First-principles data

gaseous SH(OEt)⁺, doublet, cation of: ethoxohydridosulfur by ωB97X-D3(BJ) → ZPE correction 2.184 eV
perovskite SrTiO3, (111) film clamped to the lattice of SrRuO3, space group Cc, pseudocubic axes a ≤ b ≤ c, single domain at 0 K and fixed strain by r2SCAN+rVV10 with PBEsol's Born charges and ε∞ (remark: this method missed its lab check; functionals disagree over twofold along one direction; functionals disagree on whether it's polar; the cell is polar, so this may be a frozen ferroelectric's response; omits the quantum motion that keeps real SrTiO3 non-polar) → directionally averaged static relative permittivity εr 500, static dielectric constant perpendicular to the film 242, static εr (E ∥ a) 487, static dielectric constant along b 510, static dielectric tensor component εcc 510
clean CoSi2(111) surface with Si–Co–Si trilayer termination, Co atom (bonded to 7 C, and to Si of the surface) of intact adsorbed CoCp(CO)2, adsorbate coverage of 0.91 per nm² by r2SCAN ΔSCF on r2SCAN+rVV10 geometries (remark: not checked against measurements; partly dissociated, with a bond stretched by over 18%; less sure for a transition metal in a compound) → core-level Co 2p3/2 binding-energy shift (relative to Co bonded to 7 C in gaseous CoCp(CO)2, after adding the adsorbate-free surface's work function) -1.56 eV, initial-state part of the Co 2p3/2 shift (relative to Co bonded to 7 C in gaseous CoCp(CO)2, after adding the adsorbate-free surface's work function) 1.55 eV, final-state (screening) part of the Co 2p3/2 shift (relative to Co bonded to 7 C in gaseous CoCp(CO)2, after adding the adsorbate-free surface's work function) -3.11 eV
tetragonal TiAl (space group P4/mmm, #123), shear displacement of 1/2[1-10] across the (111) slip plane by DFT (r2SCAN) (remark: not checked against measurements; a lower, probably false magnetic state was set aside) → unstable SFE with out-of-plane relaxation only 990 mJ/m², position of the unstable stacking fault as a fraction of the slip vector (normal relaxation only) 0.5
diamond-cubic Ge (space group Fd-3m), Ag on Ge's site, net spin 1 μB at charge -2 and 0 μB at charge -3 by hybrid DFT (HSE06) (remark: from an extrapolated curve; such barriers missed their lab check, and real ones can be far lower) → classical thermal barrier for hole capture from the 1D configuration-coordinate model, starting charge state -3 1.52 eV
cubic SiC (space group F-43m, #216), shear displacement of 1/6[11-2] across the (111) slip plane, glide set, ε∥ = −2% (biaxial, in the slip plane, tension positive) by DFT (r2SCAN) (remark: not checked against measurements) → unstable SFE with out-of-plane relaxation only 3378 mJ/m², position of the unstable stacking fault as a fraction of the slip vector (normal relaxation only) 0.5, ideal shear strength (atoms relaxed only normal to the slip plane) 62.25 GPa, γ-surface energy at the full slip vector, atoms relaxed only perpendicular to the slip plane -5.0 mJ/m²
CHF3(ads) on a-HfO2, OH site density 6.7 /nm², 0.84 intact molecules per nm² by ωB97M-V//r2SCAN+rVV10 (remark: not checked against measurements; one small patch, and a learned potential made the glass) → adsorbate binding energy Eb (more negative = stronger binding) -0.70 eV
a-Si3N4 with 4.3 NH2/nm² and 4.3 NH/nm², reaction N-H* + Ru(dmpd)2 → N-Ru(dmpd)* + Hdmpd (Ru(dmpd)2 = bis(2,4-dimethylpentadienyl)ruthenium) at a full inhibitor layer of acetylacetone (enol) (bound by Hacac + NH2* → C5H7O2* + NH3; 3.4 per nm²), less one molecule per cell,, A = 1.16 nm², P = 10 Pa by transition-state theory on rev-vdW-DF2//r2SCAN+rVV10 (remark: not checked against measurements; a higher saddle may lie on the way; its edge-sharing tetrahedra may be unusually reactive; one patch of a glass that a learned potential made; the slab has a lower form; with estimated vibrations) → Arrhenius activation energy of the surface reaction starting from the adsorbed state at 250 °C 2.64 eV, common logarithm of the forward reaction rate coefficient (per second, from the adsorbed state) at 250 °C -12.6, log10 of the reaction probability per surface collision at 250 °C -26.2
monoclinic ZrO2 (space group P21/c), interstitial F, charge -1 by DFT (r2SCAN) → Q_O (Bader, single atom at r = 2.5 Å from the defect centre) -1.35 e, Q_O (Bader, single atom at r = 2.6 Å from the defect centre) -1.30 e, Q_O (Bader, single atom at r = 2.8 Å from the defect centre) -1.36 e, 2-atom average of the Zr net atomic charge (Bader) at 3.1 Å from the defect center 2.66 e, 2-atom average of the O net atomic charge (Bader) at 3.1 Å from the defect center -1.37 e, Q_Zr (Bader, single atom at r = 3.3 Å from the defect centre) 2.65 e
fragmentation of surface-bound CH3NH into surface-bound CH3 and NH on the (001) face of beta-Mo2N terminated by molybdenum and nitrogen by r2SCAN+rVV10//rev-vdW-DF2 (remark: the same calculation in rev-vdW-DF2 missed its lab check) → activation energy from the adsorbed reactant 1.70 eV
CH3N(CH2)NH2 adsorbate on Co(0001) by rev-vdW-DF2 (remark: this method missed its lab check) → formation energy w.r.t. CH4(g) + NH3(g) + H2(g) 2.46 eV
gaseous SiClBr2I⁻, doublet, anion of: dibromochloroiodosilane by ωB97X-D3(BJ) → Si-Cl internuclear distance 2.101 Å, shortest center-to-ligand Si-Br distance 2.277 Å, center-to-ligand d_max(Si–Br) 2.385 Å, Si-I internuclear distance 2.694 Å, θ(Br–Si–Br) 100 deg, min ∠Br-Si-Cl 99 deg
NH3-assisted SiF3-N(SiH3)2 + H2O reaction (aqueous Si–N cleavage, silicon nitride cluster model), 3 additional explicit water molecules, 1 M etchant, associative mechanism by ωB97M-V/C-PCM//B3LYP-D4 (remark: this method missed its lab check; no saddle was found, so a constrained structure stands in for it) → relative Gibbs energy of TS1 (Si-O formation, 25 °C, separated reactants taken as zero) 37.3 kJ/mol
GaN (space group P63mc), interstitial Cu at the extrinsic stacking fault on (0001), charge +1 by HSE06 on r2SCAN geometries (remark: not checked against measurements) → ΔE_seg (most stable site in or adjacent to the polar fault vs. the side where the guest is lower in energy, < 0 if bound) -0.103 eV
amorphous In-Ga-Zn oxide (In:Ga:Zn = 1:4:1), O atom (bonded to 2 In and 1 Ga; 2.87 Å from the defect) at interstitial H (charge -1; as a hydroxyl; nearest metals Ga at 2.6 Å, In at 2.7 Å, In at 2.8 Å, In at 2.9 Å and Zn at 2.9 Å) by DFT (r2SCAN) (remark: not checked against measurements; a learned potential made the glass; metals trap two of the electrons, and in HSE06 such forms are almost never as stable as charge +1; includes a lasting rearrangement of the glass; without the cell's charged background, about 0.2 eV higher per unit of positive charge; with the core hole its sign may differ) → initial-state contribution to the O 1s binding energy shift from the average over O atoms in the defect-free film -0.76 eV, O 1s BE shift (initial state only, same atom, defective minus pristine) -0.43 eV
cubic NiAl (space group Pm-3m, #221), off-center substitutional C at the Ni site by PBEsol + defect scattering theory (remark: not checked against measurements) → residual resistivity increase per at.% of defects, dilute limit 12.8 μΩ cm per at.%
In-doped tetragonal (P42/nmc) Hf0.5Zr0.5O2 with In on 12.5% of cation sites and compensating vacancies on 3.12% of O sites, zero pressure, one Hf14Zr14In4O62 SQS by DFT (PBEsol) (remark: not checked against measurements; the cell is held, and may deform if free) → average high-frequency dielectric constant ε∞ 5.31
dissociation step *CHCNCH → *CHNC + *CH on the (10-11) facet of Ru by harmonic transition-state theory on r2SCAN+rVV10//rev-vdW-DF2 (remark: the same calculation in rev-vdW-DF2 missed its lab check on barriers) → 200 °C forward rate constant, log10(k/s⁻¹) 6.0, 300 °C forward rate constant, log10(k/s⁻¹) 7.3, 400 °C forward rate constant, log10(k/s⁻¹) 8.2, common logarithm of the rate constant of the back reaction in s⁻¹ per site, at 300 °C and unit coverages -2.3
the aqueous cleavage of the Si-O bond of Si(OSiH3)2(CH3)-OSiH3 (a cluster model of a low-k organosilicate) by F⁻, 3 further explicit waters, etchant at 1 mol/L, associative path by DLPNO-CCSD(T)/CBS//B3LYP-D4 plus ωB97M-V/SMD solvation (remark: this method missed its lab check) → Δ‡G at 25 °C (greatest increase from the reactants or any preceding local minimum) 87.4 kJ/mol, common logarithm of the transition-state theory (TST) rate per bond per second in 1 molar etchant at 25 °C -2.5
gas-phase reaction AsH2(NHtBu) → AsH + tBuNH2 by PBE0-D3(BJ) (remark: not checked against measurements) → enthalpy of reaction at 298 K 120.0 kJ/mol, entropy of reaction at 298 K and 1 bar 151 J/(mol K)
reaction AlH(N(CH3)3)* → Al(N(CH3)3)* + H* on Al-terminated Al3Ta(110) by r2SCAN+rVV10//rev-vdW-DF2 (remark: the same calculation in rev-vdW-DF2 missed its lab check; the saddle has no imaginary mode on a rigid slab; the top lies below the separated reactants or products) → activation energy from the adsorbed reactant 0.57 eV
h-BN (space group P63/mmc, #194), platinum dopant on a boron site by hybrid DFT (HSE06) → nearest-neighbor Pt-N distance (charge state -2) 2.10 Å, off-center displacement of Pt (charge state -2) 1.36 Å, nearest-neighbor Pt-N distance (charge state -3) 2.01 Å, off-center displacement of Pt (charge state -3) 1.05 Å
product complex of the gas-phase ligand exchange Pt(CH3)2(cod) + AlCl3 → Pt(CH3)(cod)Cl + Al(CH3)Cl2, singlet; cod: 1,5-cyclooctadiene by ωB97X-D3(BJ) → entropy relative to the separated reactants at 298 K and 1 bar -164.3 J/(mol K), r(Pt–Cl) for the extra bond linking the two reactants 3.13 Å, Mayer bond order of the additional Pt–Cl bond between the two reactants 0.17, total Hirshfeld charge of the reactant 1 fragment 0.27 e
the reaction SiHCl* → SiH* + Cl* on Si-terminated Mo3Si(110) by harmonic transition-state theory on r2SCAN+rVV10//rev-vdW-DF2 (remark: the same calculation in rev-vdW-DF2 missed its lab check on barriers) → 200 °C forward rate constant, log10(k/s⁻¹) 6.7, 300 °C forward rate constant, log10(k/s⁻¹) 7.8, 400 °C forward rate constant, log10(k/s⁻¹) 8.6, common logarithm of the rate constant of the back reaction in s⁻¹ per site, at 300 °C and unit coverages 8.4